Calculated properties

Task: estimate the r2SCAN meta-GGA result for the Hf₃GeN (131) surface (Cmcm).
Answer: surface energy per unit area 1.96 J/m²

Q: What does r2SCAN meta-GGA give for the (011) surface of Zr2Sn (Pnma)?
A: The surface energy per unit area is 1.60 J/m².